Calculated properties

crystal; space group; case; method; remark; result
solid In2(C6H12NO)2(Me)4 (C6H12NO has SMILES CC([O-])=NC(C)(C)C); -; molecular crystal, space group P-1, hypothetical packing copied from the Al analogue; rev-vdW-DF2; "this method missed its lab check on differences between like compounds; melting and decomposition are ignored; this method overstates metal-organics' vapor pressures, on average over tenfold; this functional's sublimation energies depend on the pseudopotentials"; "log10 of the vapor pressure in Pa (25 °C) -0.3; log10 of the vapor pressure in Pa (75 °C) 2.1; log10 of the vapor pressure in Pa (125 °C) 3.9; sublimation temperature at a vapor pressure of 1 Torr 348 K"
amorphous InGaZnO4 (a-InGaZnO4); -; "In atom (bonded to 5 O; to 6 O without the defect; 2.17 Å from the defect) at an O vacancy holding one H (charge -1; as H on metal; the missing O was bonded to 3 In and 1 Ga; nearest metals In at 1.6 Å, In at 1.8 Å, In at 2.2 Å, Zn at 3.5 Å and Ga at 3.6 Å)"; r²SCAN; "such values missed their lab check, which had only other elements; a learned potential made the glass; metals trap two of the electrons, and in HSE06 such forms are almost never as stable as charge +1"; "quadrupole coupling C_Q of ¹¹⁵In -154 MHz; field-gradient asymmetry η 0.20"
decomposition CH3C(O)CHCCH2* → CH3CCHCCH2* + O* over Si-terminated PtSi(011), indexed with b < a < c; -; -; harmonic transition-state theory on RPBE//rev-vdW-DF2; the surface itself rearranges; log10 of the backward rate constant in s⁻¹ (300 °C, per site at unit coverages) -2.8
copper dialuminide; #140; off-center substitutional H at the Cu site; r²SCAN; not checked against measurements; "formation energy relative to that of H's most stable site (extreme Cu-rich limit, where a native defect costs no energy) 1.41 eV; formation energy relative to that of H's most stable site (extreme Al-rich limit, where a native defect costs no energy) 0.52 eV; formation energy relative to that of H's most stable site (chemical potentials midway between their two extremes) 0.96 eV"
β-Si3N4; P63/m; Hf on Si's site, neutral, 1e20 defects/cm³, averaged over directions; PBEsol (partly with r2SCAN force constants) + T-matrix and Boltzmann transport; "the same calculation in r2SCAN missed its lab check; this method makes the pure crystal's conductivity far too high; a defect's relative effect may be much too large"; reduction of the lattice thermal conductivity at 300 K 71 %
2H-MoS2; P63/mmc; Y on Mo's site; HSE06; not checked against measurements; "transition level above valence band (-1/-2) 0.88 eV; transition level below conduction band (-1/-2) 0.57 eV"
monoclinic zirconium(IV) oxide; -; S_O, q = 0, 3-fold coordinated O site, host O–Zr bond lengths 2.05–2.16 Å; r²SCAN; -; "Bader charge of Zr (mean over 2 atoms 2.4 Å from the defect's centre) 2.55 e; Bader charge of Zr (one atom 2.6 Å from the defect's centre) 2.59 e; Bader charge of O (one atom 2.7 Å from the defect's centre, the lower in value of 2 sorts there) -1.36 e; Bader charge of O (one atom 2.7 Å from the defect's centre, the higher in value of 2 sorts there) -1.29 e; Bader charge of O (mean over 2 atoms 2.8 Å from the defect's centre) -1.33 e; Bader charge of O (one atom 2.9 Å from the defect's centre) -1.30 e"
aqueous-phase scission of the indium–antimony bond in InCl2(H2O)-SbH2 (a molecular model for InSb) by H3PO4; -; pathway with the entering group first bound to the metal, at 1 M etchant with 3 more explicit waters; ωB97M-V/SMD//B3LYP-D4; "this method missed its lab check; the metal has fewer neighbors than in many solids, so may react far more easily than its film; the metal may hold too few waters; ωB97M-V's barriers on metals are below measured ones"; "Gibbs energy barrier at 25 °C (largest rise from the reactants or any minimum reached first) 100.0 kJ/mol; log10 of the Eyring rate per bond in s⁻¹ (25 °C, 1 mol/L of etchant) -4.7"
TiN(001)/a-HfO2/a-SiO2/TiN(001) with 1.7 nm⁻² of excess O; -; "Ti atom (bonded to 5 N at 1.91 to 2.21 Å; 2.0 Å from the defect's centre; in the electrode's outer plane against the amorphous HfO2) at an O vacancy (2.1 Å into the amorphous HfO2 from the electrode's outer plane) in a stack"; PBEsol ΔSCF on r2SCAN geometries; "atoms' shifts narrowly missed their lab check; one small model of the interface; includes a wider rearrangement of the stack; atoms move off their sites"; "core-level Ti 2p binding-energy shift (relative to the same atom without the defect) -0.11 eV; initial-state part of the Ti 2p shift (relative to the same atom without the defect) -0.39 eV; final-state (screening) part of the Ti 2p shift (relative to the same atom without the defect) 0.28 eV"
YGa6; #125; cell and coordinates from the r²SCAN meta-GGA; r2SCAN+SOC; -; mean Fermi velocity 10.9 ×10⁵ m/s
(211) columbium carbide surface; #225; 15.6 Å slab, relaxed in the 1×1 cell, a cut that shares one atomic plane's atoms between the two sides, with C outermost on one side and Nb on the other, on the side cut with Nb outermost, for the C atom 1.59 Å below the outermost atom; r²SCAN; "may depend on the slab's thickness; r2SCAN probably overstates the clean faces' magnetism"; "outward displacement from the bulk site 0.04 Å; lateral displacement from the bulk site 0.04 Å; Bader charge -1.87 e; shortest C-Nb distance 2.109 Å"
pristine (-111) facet of monoclinic-phase HfO2; -; ordered monolayer of the carboxylic acid C12H22O2 (R-COOH → RCOO* + H*, R = undec-10-enyl, H* on a surface anion), 2.29 × 10¹⁴ molecules/cm², 1 per cell; BEEF-vdW on rev-vdW-DF2 geometries; not checked against measurements; reaction energy per molecule (from the uncoated surface and the gas, negative if favourable) -2.73 eV
isolated neutral Ni–Pb atom pair; -; spin-polarized (unrestricted), lowest state found; scalar-relativistic r2SCAN; -; "expectation value of S² (0.35 Å apart) 6.01; expectation value of S² (0.4 Å apart) 2.02; expectation value of S² (0.45 Å apart) 2.01; expectation value of S² (0.5 Å apart) 2.01; expectation value of S² (0.6 Å apart) 2.01; expectation value of S² (0.7 Å apart) 2.01"
SiI adsorbed on the Si-terminated Mo5Si3(110) surface; -; -; RPBE//rev-vdW-DF2; the same calculation in rev-vdW-DF2 missed its lab check; formation energy (against SiH4(g), HI(g) and H2(g)) -1.02 eV
Pt2Si; I4/mmm; randomly placed Pt atoms on Si sites, 6.1 per 100 lattice sites, or 18% of the Si sites; r2SCAN on PBEsol geometries; "even the perfect host changes shape in PBEsol, so it may not keep this structure; a cell changed shape, which a film might not allow"; density of states at the Fermi level 0.36 states/(eV atom)
freestanding Al2O3 thin film with (001) surfaces and 6 cation layers derived from the bulk θ structure (C2/m); -; indices referred to a 11.8 × 2.9 × 5.6 Å cell, in-plane lattice parameters optimized, as-cut areas used, clean surfaces; one-shot HSE06 on r2SCAN+rVV10 orbitals and geometries; "not checked against measurements; the film left that phase as it relaxed, and what it became depends on the search"; "excess energy per surface area (mean of both faces, relative to the crystal) 1.853 J/m²; energy relative to the bulk α (corundum, R-3c) phase 374.5 meV per cation"
α-cristobalite SiO2(101) with 4.9 NH2 per nm²; -; "C atom (in C9H24HfN3; bonded to 3 H and N; one of 3 alike) of the adsorbed product of the step N-H* + Hf(NEtMe)4 → N-Hf(NEtMe)3* + HNEtMe, coverage 0.61 per nm²"; HSE06 ΔSCF on r2SCAN+rVV10 geometries; "not checked against measurements; one of several forms of this termination; the surface is metastable, as it has a lower form; the product may have lower forms"; core-level C 1s binding-energy shift (relative to C bonded to 3 H and N in gaseous Hf(NEtMe)4) -1.00 eV
monoclinic (P21/c) HfO2 with Gd on 12.5% of the cation sites and Ta on 12.5% of the cation sites; -; stress-free, one quasi-random Hf24Gd4Ta4O64 cell; r²SCAN; -; "mean static permittivity (at fixed strain) 19.2; lowest principal static permittivity (at fixed strain) 15.5; middle principal static permittivity (at fixed strain) 20.0; highest principal static permittivity (at fixed strain) 22.1"
subsurface O_i in WSi2(112) (tetragonal, Si termination); -; O adlayer at 9.7 at./nm² (8 at./cell), most weakly held atom buried at its energetically preferred site 2.15–4.3 Å down, rest of the layer still on the surface; rev-vdW-DF2; the layer reconstructs the surface, and other reconstructions may be lower; "height of O above the clean surface's top atoms -4.07 Å; distance from O to the nearest Si 1.71 Å; distance from O to the nearest W 2.03 Å; distance from O to the nearest other O of the layer 4.83 Å; Bader charge of O -1.63 e"
NH* → H* + N* on Si-terminated tetragonal MoSi2(112); -; -; r2SCAN+rVV10//rev-vdW-DF2; "not checked against measurements; the surface itself rearranges"; reaction energy (each species adsorbed separately) -0.06 eV
wurtzite Al0.67Sc0.33N co-doped with Be on 2.08% of cation sites and O on 2.08% of anion sites; -; stress-free, single Al31Sc16BeN47O special quasirandom structure, collective polarization reversal through the hexagonal-BN-like intermediate; r2SCAN+rVV10; "this method missed its lab check; real films switch at far lower fields"; "intrinsic coercive field from the path's steepest slope (forward) 12.1 MV/cm; intrinsic coercive field from the path's steepest slope (backward) 13.0 MV/cm"
gaseous NiCl2(PH3)⁻; -; anion of: dichloro(phosphine)nickel; ωB97M-V//ωB97X-D3(BJ); -; ground-state spin multiplicity 2
(001)Si/SiO2 structure (model no. 3); -; "O vacancy (charge 0; 0.4 Å into the Si from the interface; nearest its centre are Si at 1.4 Å, Si at 1.4 Å and O at 2.4 Å) in a stack"; PBEsol on HSE06 geometries; "atoms' shifts narrowly missed their lab check; one small model of the interface"; "initial-state Si 2p binding-energy shift caused by the defect (one atom 3.2 Å from the defect's centre) 0.10 eV; initial-state Si 2p binding-energy shift caused by the defect (one atom 3.3 Å from the defect's centre) 0.08 eV; initial-state O 1s binding-energy shift caused by the defect (one atom 3.3 Å from the defect's centre) 0.06 eV; initial-state Si 2p binding-energy shift caused by the defect (one atom 3.7 Å from the defect's centre) -0.05 eV; initial-state Si 2p binding-energy shift caused by the defect (mean over 2 atoms 3.9 Å from the defect's centre) -0.03 eV; initial-state Si 2p binding-energy shift caused by the defect (mean over 2 atoms 4.1 Å from the defect's centre) 0.11 eV"
bare Cu(111); -; "reaction Ru(dmbd)(CO)3 → Ru(dmbd)(CO)2* + CO* (Ru(dmbd)(CO)3 = tricarbonyl(2,3-dimethylbutadiene)ruthenium) at a full inhibitor layer of acetylacetone (enol) (bound by Hacac → C5H7O2* + ½ H2; 2.7 per nm²), 1.48 nm² cell"; r2SCAN+rVV10; the inhibitors move aside, over an unknown barrier; "Bader charge of the reacting Cu atom at the transition state 0.08 e; Bader charge of the reacting Ru atom at the transition state 0.67 e; Bader charge of the reacting C atom at the transition state 0.66 e"